Calculations on cubic AlIn$_3$N$_4$ (P$\bar{4}$3m) with r2SCAN+D4 yield an energy of mixing ΔE$_{mix}$ (reference states: InN and AlN, both in space group F$\bar{4}$3m) of 37.95 meV/atom.